DFT results

Zr2Ni3Cu3 in R32 by DFT-r2SCAN -> D_calc 8.345 g/cm3, average nearest-neighbor distance 2.486 Å, cell parameter a 7.121 Å, unit-cell edge length c 7.465 Å, Zr-site bond length averaged over the 12 nearest neighbours 2.707 Å